First-principles data

RPBE on rescaled PBEsol geometries gives the A-type step on the (111) surface of rhodium in No. 225 (non-reconstructed, one atomic layer in height) (remark: the same calculation in r2SCAN+rVV10 missed its lab check) a step energy per unit length relative to that of the close-packed B step (triangular microfacet), as a ratio of 1.11 and an isolated-step energy per unit length (extrapolated from terrace widths of 6.2 to 13.1 Å) of 161.7 meV/Å.

PBEsol predicts that the A step (close-packed, with a square microfacet) on the (111) surface of Cu in Fm-3m (unreconstructed, one layer high) (remark: the same calculation in r2SCAN+rVV10 missed its lab check; not resolved from 1) has a step energy per unit length relative to that of the close-packed B step (triangular microfacet), as a ratio of 1.05.

LDA on rescaled PBEsol geometries predicts that the step along [0-11] (that of faces tilted towards (100)) on the (211) surface of Mo in Im-3m (unreconstructed, one layer high) (remark: the same calculation in r2SCAN+rVV10 missed its lab check; not converged with the slab's thickness or the k-mesh; depends on the convention for the terraces' area, here their perpendicular projection) has a step line energy normalised by that of a step running along [-111] of 1.53.

LDA on rescaled PBEsol geometries gives the open step along [11-2] on the (111) surface of Ir in Fm-3m (unreconstructed, one layer high) (remark: the same calculation in r2SCAN+rVV10 missed its lab check) a step energy per unit length relative to that of the close-packed B step (triangular microfacet), as a ratio of 1.25 and an isolated-step energy per unit length (extrapolated from terrace widths of 5.4 to 13.6 Å) of 306.1 meV/Å.

r²SCAN+rVV10 on rescaled PBEsol geometries gives the type-B ledge (close-packed, with a triangular microfacet as its riser) on the (111)-oriented surface of scandium trialuminide (L12 structure, unreconstructed, one layer high) (remark: this method missed its lab check) a ratio of step energies (this one's per length to that of the A step (close-packed, with a square microfacet)) of 1.31.